crystal & system & method & remark & result \\
\hline
5-layer stack of WS2 in AbA CaC AcA BaB AbA stacking & sites lettered from the bottom, anions in capitals & r2SCAN+rVV10 & - & lattice constant a (taken from the isolated layer and kept fixed) 3.173 angstrom \\
gas-phase oxidative addition of CH$_3$OH to W(CO)$_5$ to form WH(CH$_3$O)(CO)$_5$ & - & PBE0-D3(BJ)//ωB97X-D3(BJ) & the same calculation in ωB97M-V missed its lab check on transition metals' reaction enthalpies & ΔH of reaction at 298 K 13.0 kJ mol⁻¹ \\
*CH$_2$ + *O → *CH + *OH on Ir(211) & - & optB88-vdW//rev-vdW-DF2 & not checked against measurements & reaction energy with each species adsorbed separately -0.03 eV \\
Si0.5Ge0.5(100), with OH on each dimer's Si and H on its Ge, on alternate sides of the row & band of the Si-O stretch of OH bonded to Si (mixed with the motion of the slab's own bonds; bend of OH bonded to Si; the higher in wavenumber of 2 such; one mode per cell), 1.2 nm² cell & r2SCAN+rVV10 & one random arrangement of the alloy & harmonic frequency ω 882 1/cm \\